r²SCAN with HSE06 band edges run on CuGePS [No. 160], vanadium substitutional on copper, optimal growth conditions for forming the defect (remark: further charges may be stable) finished: formation energy with Fermi level in mid gap = 1.69 eV
r²SCAN with HSE06 band edges run on Cu₃PSe₃S [No. 8], chromium substitutional on copper, Wyckoff position 4b at (0.02, 0.26, 0.53), most favourable chemical potential limit for the defect finished: formation energy with Fermi level in mid gap = 1.90 eV
r²SCAN+rVV10 with HSE06 band edges run on PtTeSe4 [C2/m], N on Se's site, site 4i at 0.13 0 0.35, in the growth that favours it most finished: formation energy with Fermi level in mid gap = 3.17 eV
r²SCAN with HSE06 band edges run on Cu₂CdSiTeSe₃ [No. 8], lithium substitutional on cadmium, optimal growth conditions for forming the defect finished: formation energy with Fermi level in mid gap = 0.04 eV